Calculated properties

At the OFR2 level, Rb2ZnGeTe4 [I-42m] shows a directional harmonic mean hole mass ⟨1/mh*⟩⁻¹ of 0.694 m_e.
According to PET-OMAD-S (machine-learned potential), LaIrAl6 [P4/mmm] has a G_Hill of 43.13 GPa, a Hill Young's modulus EH of 110.7 GPa, a c11 of 140.2 GPa, a c12 of 54.42 GPa, a c13 of 62.15 GPa and a c33 of 130.3 GPa.
According to r2SCAN, V2CuCS2 [P3m1] (remark: doubtful) has a phonon-limited basal-plane resistivity at 300 K of 159.7 micro-ohm cm, a phonon contribution to the c-axis resistivity at 300 K of 551.8 micro-ohm cm, an electron-phonon coupling parameter of 1.480 and a 300 K electron mean free path of 0.845 nm.
According to PBEsol, orthorhombic K2 Li2 Te4 Zr1 [No. 21] has an isotropic aggregate VS of 1.291 km/s and a Debye temperature from elastic constants of 133.8 K.
At the r2SCAN level, tetragonal Ag1 Cu1 Mg1 Sn1 Te4 [No. 82] (uniaxial strain ε = -2% along [001]) shows an atomic volume of 31.6 Å3/atom.
According to LDA, orthorhombic B1 Cr1 V1 [No. 46] has an atomic volume of 9.5 Å3/atom.
At the rVV10 level, SnSb2Te4 [R-3m] (+2.4% biaxial strain in the (0001) plane, other dimensions held) (remark: doubtful: the gap is so narrow that the bands may be crossed or inverted) shows a calculated lowest direct band-gap energy E_dir of 0.135 eV.
At the PET-OMat-S (machine-learned potential) level, Ir4Ni [R-3m] (remark: without LO-TO splitting) shows a highest optical phonon frequency at Γ of 252 cm-1.
At the LDA level, cubic Bi1 Li1 Ru1 Ti1 [No. 216] shows a directional harmonic mean hole mass ⟨1/mh*⟩⁻¹ of 0.748 m_e.
According to rVV10, trigonal Al6 Cu1 Ir2 [No. 164] has an atomic volume of 17.2 Å3/atom.
According to MS0, tetragonal Cu1 La2 [No. 140] has a N(E) within ~0.2 eV of EF of 1.133 states/eV per atom.
At the PBEsol level, Nb4C2SnS [P-6m2] shows a bulk modulus K of 191 GPa.
At the r2SCAN level, TiRh2Al3 [P4/mmm] shows a c-axis resistivity scaling figure of merit (ρ0λ) of 18.36 10⁻¹⁶ Ω m².
According to r2SCAN, GaAlB3N5 [R3m] (at 20 GPa) has a lowest zone-center optical phonon frequency (negative if imaginary) of 122.0 cm-1, a Tr(κL)/3 at 300 K of 90.64 W m-1 K-1, a lattice thermal conductivity perpendicular to the c axis at 300 K of 120.7 W m-1 K-1 and an isotopically pure lattice thermal conductivity κ_pure at 300 K, averaged over x, y and z of 98.67 W m-1 K-1.
At the MACE-MPA-0 (machine-learned potential) level, hexagonal ordered Si0.5Sn0.5 [No. 186] (under biaxial strain of -1% in the (0001) plane) shows an E_strain of 2.078 meV/atom and an average of the two in-plane principal stresses (tension taken as positive) of -1.237 GPa.
According to MS0, tetragonal Ag2 Mg1 Sc3 [No. 123] has an atomic volume of 21.1 Å3/atom.
According to PBEsol, Ta2Ga [P63/mmc] has an E_f of -0.14 eV/atom.
At the LDA level, trigonal As1 B4 N2 P1 [No. 156] shows a N(E) within ~0.2 eV of EF of 0.063 states/eV per atom.
According to PET-MAD-S 1.6 (machine-learned potential), rhombohedral ordered CaS0.5Se0.5 [No. 166] (uniaxial strain ε = -1.5% along [0001]) has an atomic volume of 24.5 Å3/atom.
At the CHGNet 0.3.0 (machine-learned potential) level, orthorhombic Cu2 Ge1 O4 [No. 70] (biaxially strained by +2% in the (110) plane, cell otherwise fixed) (remark: without LO-TO splitting) shows a highest optical phonon frequency at Γ of 636 cm-1.
According to rVV10, Hf2SnSSe5 [P3m1] (+1.6% uniaxial strain along [11-20]) (remark: without LO-TO splitting) has a highest optical phonon frequency at Γ of 276 cm-1.
At the r2SCAN0 level, Ga2AlN2P [Imm2] (+2.4% biaxial strain in the (001) plane, other dimensions held) shows a calculated lowest direct band-gap energy E_dir of 2.054 eV.
At the PBEsol+DMFT level, tetragonal Br5 Cs2 Mo1 O1 [No. 107] (biaxially strained by +3% in the (001) plane, cell otherwise fixed) shows a maximum long-time d-shell magnetic moment in the paramagnetic phase of 0.941 μB and a highest instantaneous on-site magnetic moment of the d electrons of 1.764 μB.
According to PBEsol+D3(BJ), ZnPSe3 [R-3] has an E_f of -0.24 eV/atom.